DFT results

Task: estimate the r2SCAN result for PtPdSrSi$_{2}$ [#119].
Answer: mean Bader basin volume V$_{Bader}$ of Sr 17.1 Å³, mean Bader basin volume V$_{Bader}$ of Pd 19.7 Å³, mean Bader basin volume V$_{Bader}$ of Pt 23.7 Å³ and mean Bader basin volume V$_{Bader}$ of Si 16.1 Å³

Task: estimate the r²SCAN shifted to the HSE06 gap with spin–orbit coupling result for Tl$_{2}$NaKI$_{4}$ [#10].
Answer: n$_{∞}$ 2.10, optical dielectric constant 4.40, RI at 589 nm 2.22, long-wavelength Δn 0.031, refractive-index anisotropy at 589 nm 0.037 and Abbe value 12

Q: What does r2SCAN give for Ba3Ge4Si2 [C2/m]?
A: The shear modulus μ is 28.3 GPa, the modulus of elasticity is 69.8 GPa, the Poisson's ratio ν is 0.23, the crystallographic density D$_{x}$ is 4.97 g/cc, the bulk modulus −V(∂P/∂V) is 42.6 GPa and the universal anisotropy factor A$_{U}$ is 0.31.

Q: What does r2SCAN give for Ir$_{6}$CoCr [#187]?
A: The 3d orbital population per Cr atom (occupied states) is 5.0, the occupied Cr 3d band center relative to the Fermi level is -2.57 eV, the 3d orbital population per Co atom (occupied states) is 7.6, the occupied Co 3d band center relative to the Fermi level is -2.94 eV, the 5d orbital population per Ir atom (occupied states) is 7.9 and the occupied Ir 5d band center relative to the Fermi level is -3.87 eV.

Task: estimate the r2SCAN result for V2GaC [R-3m].
Answer: NN V–C separation 2.01 Å and NN V–Ga separation 2.72 Å

Q: What does r2SCAN give for Ag3GeBr2F6 [C2/m]?
A: The bulk resistivity times mean free path along the axis where the product is largest is 90.7 ×10⁻¹⁶ Ω m² and the transport spin polarization P$_{t}$ is -32 %.

Q: What does r2SCAN give for AlGaPt$_{6}$ [#123]?
A: The volume-normalised absorption cross-section of a small spherical particle in water over 400–700 nm is 9.0 μm²/μm³ and the volume-normalised absorption cross-section of a small spherical particle in water over 700–1350 nm is 3.3 μm²/μm³.

Q: What does r2SCAN give for PtIr$_{3}$La$_{2}$Sb$_{4}$ [#115]?
A: The wavelength at the reflectance minimum is 570 nm and the reflectance at the dip is 38 %.